Calculations on a Ga atom (neighbours O at 1.83, 1.83 and 1.86 Å; H at 1.64 Å; nearest metal Zn at 3.09 Å; 1.64 Å from the defect) at an O vacancy holding two H (charge +2; as one H on metal and a hydroxyl; the missing O was bonded to 1 Ga and 2 Zn; nearest metals Ga at 2.1 Å, Zn at 2.2 Å, Zn at 2.5 Å, Zn at 3.3 Å and Ga at 3.9 Å) in amorphous InGaZnO4 of low density (5.53 g/cm³) with r2SCAN (remark: such values missed their lab check; a learned potential made the glass) yield a ⁷¹Ga QCC (C_Q) of -12.4 MHz and a η (EFG) of 0.40. With r2SCAN, we obtain for an unsupported (001) film with a thickness of 1.18 nm, made of AsNb [I4₁md] (8 atomic planes, asymmetric terminations, upper face ending in Nb and carrying ordered Cl adatoms at a coverage of 8.3 nm⁻², 300 K, in-plane transport along the less conducting <100> axis, site-projected within atomic spheres) a layer-resolved ballistic conductance fraction (layer 6 from the top, As plane) of 2.9 %, a layer-resolved ballistic conductance fraction (layer 7 from the top, Nb plane) of 18.0 % and a layer-resolved ballistic conductance fraction (layer 8 from the top, As plane) of 16.7 %. With RPBE + transition-state theory with r2SCAN vibrations, we obtain for Al2Ti [Cmmm] (0.2 at.% excess Al, with the a axis shorter than b) (remark: the same calculation in r2SCAN missed its lab check on diffusion in compounds; a lower path may exist) an Ea of the formula-unit net-transport diffusivity (not tracer) at 300 °C, ∥ a of 2.85 eV, a log10 of the mass-transport (not tracer) diffusion coefficient of whole formula units in cm²/s at 100 °C along the a axis of -39.9, a log10 of the mass-transport (not tracer) diffusion coefficient of whole formula units in cm²/s at 300 °C along the a axis of -26.3 and a log10 of the mass-transport (not tracer) diffusion coefficient of whole formula units in cm²/s at 400 °C along the a axis of -22.6. With a collision-limit estimate on ωB97M(2)//PBE0-D3(BJ), we obtain for the gas-phase reaction Sr(dmp)2 → Sr(dmp) + dmp (dmp: 3-dimethylaminopropyl) (remark: not checked against measurements) a log10 of an upper bound on the high-pressure rate constant in s⁻¹ at 200 °C of -6.2, a log10 of an upper bound on the high-pressure rate constant in s⁻¹ at 300 °C of -1.5 and a log10 of an upper bound on the high-pressure rate constant in s⁻¹ at 400 °C of 1.8. With CCSD(T)//ωB97X-D3(BJ), we obtain for the gas-phase dissociation AlH(NEtMe2) → Al(NEtMe2) + H (remark: not checked against measurements) an energy required to break the bond at T = 0 K of 3.15 eV. With RPBE, we obtain for F at the Rh(111)/β-Si₃N₄(0001) coincidence interface (solute coverage 1 atom per 1.56 nm², 25:3 coincidence cell, 30° rotation, Si₃N₄ strained 2% and 2%) (remark: not checked against measurements; an idealized interface, with no sites tried inside the Si3N4) an impurity segregation energy from substitutional solution in bulk rhodium, energetically most favourable site (negative if bound) of -3.10 eV. Calculations on Nb₃Te₄ [P6₃/m] (at the r2SCAN equilibrium geometry) with PBEsol + Boltzmann transport with a constant mean free path (remark: not checked against measurements; without dispersion, so weakly bound layers or chains may lie too far apart) yield a transverse ordinary magnetoresistance Δρ/ρ0 (three-axis mean, B × mean free path = 100 T·nm) of 1.2 %, a transverse ordinary magnetoresistance Δρ/ρ0 (three-axis mean, B × mean free path = 1000 T·nm) of 42 %, an orbital LMR at B × MFP = 100 T nm (mean of three axes) of 0.60 % and an orbital LMR at B × MFP = 1000 T nm (mean of three axes) of 19 %. Calculations on the rutile phase of TiO₂ ((111) film strained 50% of the way to the lattice of SnO2, space group Cc, the ideal rutile cell's axes a ≤ b, single domain at 0 K and fixed strain) with LDA (remark: the same calculation in r2SCAN+rVV10 missed its lab check; the cell is polar, so this may be a frozen ferroelectric's response; undoped rutile TiO2 comes out much too soft) yield a smallest principal component of the static permittivity tensor of 125, a middle principal value of the diagonalised static permittivity tensor of 186 and a static dielectric constant κ along the highest-permittivity principal axis of 463. With B2GP-PLYP-D3(BJ)//ωB97X-D3(BJ), we obtain for the gas-phase dissociative electron attachment e⁻ + InH2(NH2) → InH(NH2) + H⁻ (remark: not checked against measurements) a thermochemical onset at 0 K of 2.46 eV. Calculations on the gas-phase dissociative ionization e⁻ + SiF3(dmp) → SiF3 + dmp⁺ (rearranged) + 2 e⁻ (dmp: 3-dimethylaminopropyl) with PBE0-D3(BJ)//ωB97X-D3(BJ) (remark: not checked against measurements) yield a thermochemical onset at 0 K of 9.26 eV. Calculations on the reactant complex of the gas-phase reaction MoCl5 + Si(OH)(CH3)(OSiH3)2 → Mo(OSi(CH3)(OSiH3)2)Cl4 + HCl (doublet; second reactant: a molecular model of a silanol beside a methyl; surface modeled: a low-k organosilicate) with ωB97X-D3(BJ) yield a d(H–Cl) for the bond formed by the reaction of 2.71 Å and a MBO(H–Cl) for the bond formed during the reaction of 0.00. With PBEsol on r2SCAN+rVV10 geometries, we obtain for a freestanding HfO₂ membrane with (001) faces and 6 cation layers, derived from the monoclinic P21/c polymorph (2×1 cell, bare, doped with 2 N for O and 1 O vacancy per 53 Å² cell, dopants in the second cation layer) (remark: the same calculation in r2SCAN+rVV10 missed its lab check) a dopant E_seg vs. mid-film position (favorable if negative) of -0.019 eV per N. Calculations on inward diffusion of O at the Rh(111) surface (1.8 O atoms/nm², from its most stable site on the surface to that up to 2.15 Å deep) with r2SCAN+rVV10 on rescaled rev-vdW-DF2 geometries (remark: the slab may have a lower magnetic state) yield an overall energy barrier without zero-point correction of 3.40 eV. Calculations on the loss of one H atom from adsorbed C₂H₅ to the Mo(321) surface, leaving C₂H₄* and H* with harmonic transition-state theory on RPBE//rev-vdW-DF2 yield a log10 kf(200 °C) in s⁻¹ of 11.7, a log10 kf(300 °C) in s⁻¹ of 12.0, a log10 kf(400 °C) in s⁻¹ of 12.1 and a log10 kb (s⁻¹ per site, unit coverages) at 300 °C of 11.6. Calculations on β-Ga2O3 (C2/m) with Br on 2.78% of the O sites (1.6×10²¹ cm⁻³) (periodic array of neutral dopants, site beside 3 Ga (1 of them tetrahedral), at the undoped r2SCAN lattice, no spin-orbit coupling) with r2SCAN (remark: not checked against measurements; forms that distort the whole host were lower) yield a band velocity renormalization v/v_undoped at the Fermi surface (corrected for Brillouin-zone folding) of 0.99, a spectral weight of the band crossing EF after unfolding of 93 %, a proportion of the band's wavefunction weight on Br sites at E = EF of 1.5 % and a band weight on replaced host atom (undoped, at FS) of 1.5 %. With r2SCAN+rVV10, we obtain for aluminum-doped HfO₂, monoclinic P21/c polymorph, 6.25% cation-site substitution, 1.56% of O sites vacant as compensation (Hf₃₀Al₂O₆₃ SQS supercell, one configuration, matched to the polar phase's (111) plane at -1% biaxial strain, own lowest-energy orientation) (remark: not checked against measurements; the monoclinic phase is strongly distorted) a mean static relative permittivity at constant strain of 22.6, a static relative permittivity perpendicular to the film, strain fixed, long axis ~55° and twofold axis ~55° from the normal, normal in its acute angle of 21.1, a one third of the trace of the optical dielectric tensor of 4.49, a lowest principal clamped static permittivity ε^S of 15.3, a middle principal static relative permittivity at fixed strain of 22.4 and a maximum principal value of the clamped static dielectric tensor (constant strain) of 30.2. With HSE06, we obtain for Zr-doped wurtzite GaN with Zr on 6.25% of cation sites and charge-compensating vacancies on 2.08% of cation sites (no applied stress, one SQS realization with cell contents Ga₄₄Zr₃N₄₈) (remark: the same calculation in r2SCAN+rVV10 missed its lab check) a high-frequency dielectric constant perpendicular to the c axis of 5.23 and an electronic contribution-only relative permittivity ε∞,33, 3 ∥ c of 5.36. Calculations on the band of the Si-B stretch of BH2 bonded to Si (mixed with the motion of the slab's own bonds; one mode per cell) at the reacting site after the step BH3(g) → BH2* + H* (at the two atoms of one dimer (bare Si and bare Si)) on clean Si(001)-2×1 (2.4 nm² cell) with rev-vdW-DF2 (remark: the product may have lower forms) yield a d_avg of the bonds involved in the stretching mode of 1.948 Å. With r2SCAN+rVV10, we obtain for a short-circuited metal-ferroelectric-metal capacitor of P4mm BaTiO₃(001) with SrO-terminated SrRuO₃(001) as the metal (21 cation planes thick, ending in TiO2, cubic perovskite SrRuO3 strained to fit the film, abrupt single-domain model, planes counted from the interface that the polarization points away from) (remark: not checked against measurements) a Fermi-level density of states of cation layer 7 of 3e-06 per eV per cation, a Fermi-level density of states of cation layer 8 of 5.6e-08 per eV per cation, a Fermi-level density of states of cation layer 9 of 2e-07 per eV per cation, a Fermi-level density of states of cation layer 10 of 4.4e-09 per eV per cation, a Fermi-level density of states of cation layer 11 of 1.4e-07 per eV per cation and a Fermi-level density of states of cation layer 12 of 8.1e-09 per eV per cation. With LAK ΔSCF on r2SCAN geometries, we obtain for a Ga atom (neighbours O at 1.82, 1.88, 1.90 and 1.94 Å; nearest metal Zn at 3.00 Å) in amorphous In-Ga-Zn-O (In:Ga:Zn = 2:1:1) (defect-free, melt-quenched sample 2) (remark: not checked against measurements; a learned potential made the glass) a core-electron binding energy shift ΔCEBE of Ga 2p from the Ga mean in the defect-free film of -0.35 eV. With rev-vdW-DF2, we obtain for the band of the umbrella of CH3 bonded to Si (3 modes per cell) at the reacting site after the step N-H* + SiMe3(NMe2) → N-SiMe3* + HNMe2 on NH₂/H-terminated AlN(101̄0) (one NH₂ on each surface Al, one H on each surface N) (0.9 nm² per periodic cell) (remark: not checked against measurements; the product may have lower forms) an IIR per cell (E ⊥ surface) of 15 km/mol. With PBEsol on r2SCAN+rVV10 geometries, we obtain for Zn_Al substitutional defect at the 180° DW on (101̄0) in wz-AlN (zigzag inversion domain boundary (IDB*), charge state q = -1, one defect per 93 Å² of wall, planar wall motion) (remark: not checked against measurements; uncorrected for its images' field, which can attract the wall) an easier-direction activation barrier for a domain-wall step across the defect of 2.783 eV, an activation energy of the single wall step that crosses the defect, taken in the harder direction of 3.001 eV, an overall energy barrier for the domain wall to pass the defect, easier direction of 3.001 eV and an overall energy barrier for the domain wall to pass the defect, harder direction of 3.014 eV. With HSE06, we obtain for NbPRu [Pnma] (crystal structure from r2SCAN, cell edges b, a, c in order of increasing length) an areal ballistic conductance for transport normal to the (001) plane of 0.126 ×10¹⁵ S/m², an areal ballistic conductance for transport normal to the (100) plane of 0.174 ×10¹⁵ S/m², an areal ballistic conductance for transport normal to the (010) plane of 0.184 ×10¹⁵ S/m², an areal ballistic conductance for transport normal to the (110) plane of 0.188 ×10¹⁵ S/m², an areal ballistic conductance for transport normal to the (101) plane of 0.159 ×10¹⁵ S/m² and an areal ballistic conductance for transport normal to the (011) plane of 0.177 ×10¹⁵ S/m². Calculations on Co solute at the (112̄1)[11̄00] STGB in hcp Ru (Ru-site substitution, solute areal density 2.39 nm⁻²) with PBEsol + Landauer transport (remark: the same calculation in r2SCAN missed its lab check on pure metals' clean boundaries; what a magnetic solute adds depends strongly on the functional; the functionals differ on the solute's moment; may not be converged) yield an increase in resistance-area product over the clean boundary of 0.032 fΩ m², a specific resistance of 0.430 fΩ m², an average reflection probability R of 40.1 % and a ballistic Landauer conductance per unit area of 0.9343 ×10¹⁵ S/m².